{"compound": "aqueous [Hg(SO4)(OH)(H2O)2]⁻", "system": "distorted seesaw, singlet, ligand bound by 1 sulfuryl O; ligand, in any protonation state: sulfate", "method": "B3LYP-D4/C-PCM with no outer waters", "Hg–O(sulfuryl) bond length [angstrom]": 2.069, "Hg–OH bond length [angstrom]": 2.016, "minimum Hg–O(H2O) bond distance [angstrom]": 2.735, "longest Hg–OH2 bond length [angstrom]": 2.787}